Simulation summary

Crystal & Space group & Case & Theory & V$_{rel}$(pair) − ΣV_rel(isolated defects) [Å³] & Largest displacement among the host lattice atoms [angstrom] & net Bader charge of tantalum [e] & Shortest Ta-Cu interatomic distance [angstrom] & Ta off-site displacement [angstrom] & net Bader charge of carbon [e] \\
\hline
Cu & #225 & Ta-C pair (Ta on Cu's site and interstitial C), separated by 4.10 Å, 1 host atom adjacent to both, 6 Cu around C, 108-site supercell & r²SCAN & 0.2 & 0.17 & 1.16 & 2.57 & 0.03 & -0.94 \\